| Formula | System | Theory | Remark | Result |
|---|---|---|---|---|
| amorphous InGaZnO4 (cooled at 3 K/ps) | O atom (of a hydroxyl; neighbours In at 2.19 Å (which has 5 O), In at 2.19 Å (6 O), In at 2.30 Å (5 O); H at 0.974 Å; 0.97 Å from the defect) at an O vacancy holding two H (charge +2; as one H on metal and a hydroxyl; the missing O was bonded to 2 In and 1 Zn; nearest metals In at 2.1 Å, Zn at 2.1 Å, In at 2.2 Å, Ga at 2.9 Å and Zn at 3.4 Å) | r²SCAN | such values missed their lab check; a learned potential made the glass | ¹⁷O QCC (C_Q) -5.72 MHz; EFG asymmetry parameter η 0.22 |
| adsorbed ZrCl4 on alpha-cristobalite SiO2(101), 4.9 single SiOH/nm² | 0.61 intact molecules per nm² | rev-vdW-DF2//r²SCAN+rVV10 | the same calculation in r2SCAN+rVV10 missed its lab check | E_ads (negative for stable adsorption) -0.83 eV |